{"compound": "ZrIrCu", "space_group": "Cmcm", "method": "HSE06", "incompressibility [GPa]": 182}